DFT results

| Crystal | Theory | Result |
|---|---|---|
| CdTe(110)/YF3(111) | r2SCAN+rVV10 | work of separation 0.49 J/m²; shortest distance across 2.40 Å; interface dipole -0.05 eV |
| TiB(101)/Cu3Sn(021) | r2SCAN+rVV10 | work of separation 3.37 J/m²; shortest distance across 2.16 Å; contact potential -0.60 eV |